DFT results

crystal  symmetry  case  functional  VBM depth below vacuum [eV]
rhombohedral ordered Mg0.2Cd0.8Se0.4Te0.6  R3m, No. 160  (11-20) slab, d_slab = 4.5 Å  HSE03  6.05